According to r²SCAN ΔSCF on r²SCAN+rVV10 geometries, an S atom (bonded to H and C, and to Al of the surface; donating an H bond to F) of intact adsorbed EtSH on AlN(0001) with 3/4 ML of F (1 ML = one per top-layer Al atom) (adsorbed at an areal density of 1.00/nm²) (remark: its lab check passed, but had no case like this; the slab has an unscreened polarization field; the slab's own field lowers the top's lines by roughly 0.55 eV against the substrate's; a bond of the surface opens) has a S 2p3/2 core-level binding energy (CLBE, from the surface's pre-adsorption vacuum level, aligned to one measured peak) of 169.90 eV. At the PBEsol ΔSCF on r²SCAN+rVV10 geometries level, an S atom (in FS; bonded to F, and to 4 Ta of the surface) of reacted SF6 (split into FS (on Ta) and 5 × F (on Ta)) on bare Ta(110) (coverage 0.81 per nm²) (remark: its lab check passed, but had no case like this; other products may be lower) shows a binding energy of the S 2p3/2 photoemission line (zero at the Fermi level, calibrated using one measured line) of 163.27 eV.